crystal & functional & remark & change of vacuum level on adding the sheet [eV] \\
\hline
IrTe₂/ML PtS₂ junction & r²SCAN+rVV10 & - & 0.176 \\
monolayer InSe on Rh(110) & r²SCAN+rVV10 & the sheet didn't stay whole & 0.333 \\
Al(110)/ML α-In₂Se₃ (octahedral In down) junction & r²SCAN+rVV10 & the sheet didn't stay whole & 0.029 \\
Ag(110)/ML WSe₂ junction & r²SCAN+rVV10 & - & -0.212 \\
Pd(110)/ML ZrNCl junction & r²SCAN+rVV10 & - & -0.221 \\
monolayer BiOBr on Ga(010) & r²SCAN+rVV10 & - & 0.058 \\
1T-TaS₂/ML WSSe (S side down) junction & r²SCAN+rVV10 & - & -0.846 \\